Simulation summary

When monoclinic iron(III) niobate (P2/c) ((001) plane strained biaxially by -1%) is calculated with DFT (PBEsol), the net moment is 0.83 μB per atom.
When FeGeOS (P4/nmm) is calculated with rev-vdW-DF2, the net moment is 0.76 μB per atom.
We ran PBEsol+SOC on Co2IrNi (P4/mmm) and found that its net moment is 1.00 μB per atom.
We ran r2SCAN meta-GGA on Ta3Nb2Fe (Cmmm) (ferromagnetic (010) planes stacked antiferromagnetically) and found that its net moment is 0.00 μB per atom.
We ran r2SCAN meta-GGA on TaVSi6C8 (Pm) (-1.5% uniaxial strain along [100]) and found that its net moment is 0.07 μB per atom.
When LaCoZn3 (Pm-3m) is calculated with SCAN, the net moment is 0.23 μB per atom.
When 1T-VSe2 (P-3m1) (at 0.5 GPa) is calculated with optB88-vdW, the net moment is 0.33 μB per atom.
We ran DFT (PBEsol) on Gd2Pt5Si2 (P4/mmm) and found that its net moment is 1.57 μB per atom.